{"formula": "melt-quenched amorphous InGaZnO4 (quench rate 270 K/ps)", "case": "mean spectrum of 8 random O atoms, no defects, quench #1, broadening = 1 eV, energy calibrated to expt. ZnO peak", "xc": "LAK with a full core hole on r2SCAN geometries", "remark": "such values missed their lab check; a learned potential made the glass", "onset of the O K-edge absorption (where the cross-section reaches 0.25 Mb) [eV]": 531.93, "centroid of the O K-edge absorption (over 528 to 548 eV) [eV]": 538.41, "peak energy of the O K-edge absorption (the only peak) [eV]": 534.4}